{"formula": "MoS₃Se₃W₂", "case": "2D sheet, +1.2% in-plane uniaxial strain perpendicular to the shortest lattice vector", "xc": "r2SCAN", "in-plane strain perpendicular to the loading direction [%]": -0.252}